Simulation summary

Formula  Symmetry  System  Method  Net spin moment of the cell [μB]  Largest spin moment on one atom [μB]
CuZn2P2O8  P-1  Hg substituting for Zn, 1 in 4  DFT (r2SCAN)  2  0.705